Simulation summary

We ran ωB97X-D3(BJ) on gaseous CoCl2(PMe3)⁻ (triplet, anion of: dichloro(trimethylphosphine)cobalt) and found that its distance from the Co centre to the nearest ligand Cl atom is 2.257 angstrom, its longest center-to-ligand Co–Cl distance is 2.305 angstrom, its Co–P distance is 2.202 angstrom, its Cl–Co–Cl interatomic angle is 143 deg, its smallest ∠(Cl–Co–P) is 97 deg and its maximum Cl–Co–P valence angle is 120 deg.